Simulation summary

| crystal | system | theory | remark | Hirshfeld atomic charge q(Si) of the reacting atom at the TS [e] | Hirshfeld atomic charge q(Cl) of the reacting atom at the TS [e] | Hirshfeld atomic charge q(H) of the reacting atom at the TS [e] |
|---|---|---|---|---|---|---|
| amorphous Si2N2O surface with 1.7 NH2/nm², 3.4 OH/nm² and 3.4 NH/nm² | etch step (*NH)2(*O)SiF + HCl(g) → (*NH)2SiClF + *OH (HCl breaking the Si-O back bond), at the Si that starts bonded to F at 1.59, O at 1.64, N at 1.69 and N at 1.71 Å, whose 1.64 Å bond breaks, 1.18 nm² cell | r2SCAN+rVV10 | one patch of a glass that a learned potential made; one site of one small amorphous model; the surface is metastable, as it has a lower form | 0.52 | -0.19 | 0.17 |